DFT results

SiO2 on the basal planes of 4H-SiC, C dangling bond (backed by three Si) (charge 0; spin moment 1 μB; 0.9 Å into the 4H-SiC from the interface at the C face (000-1) of 4H-SiC; nearest its centre are C at 0.0 Å, Si at 1.8 Å and Si at 1.8 Å) in a stack
functional: PBEsol on HSE06 geometries
remark: atoms' shifts narrowly missed their lab check; one small model of the interface
initial-state O 1s binding-energy shift caused by the defect (one atom 3.2 Å from the defect's centre): -0.04 eV
initial-state Si 2p binding-energy shift caused by the defect (mean over 2 atoms 3.4 Å from the defect's centre): 0.00 eV